the gas-phase ion-pair formation e⁻ + GaH2Et → GaH2⁻ + C2H5⁺ + e⁻
functional: PBE0-D3(BJ)//ωB97X-D3(BJ)
remark: not checked against measurements
thermochemical threshold energy at 0 K: 9.93 eV